Simulation summary

| compound | system | theory | remark | activation barrier (from the adsorbed state) [eV] | transition-state energy (relative to the separated reactants) [eV] | reverse barrier (from the adsorbed products) [eV] |
|---|---|---|---|---|---|---|
| hydroxylated α-cristobalite SiO₂(101) with 4.9 single silanols per nm² | reaction O-Hf(C5H5)2Me* + H2O → O-Hf(C5H5)2(OH)* + CH4 (co-reactant's ligand exchange; following O-H* + HfCp2Me2 → O-Hf(C5H5)2Me* + CH4; the grafted Hf is bonded to one O of the surface), cell cross-section 1.63 nm² parallel to the surface | r2SCAN+rVV10 | this method missed its lab check on barriers; the saddle may be that of another motion | 1.04 | 0.35 | 2.35 |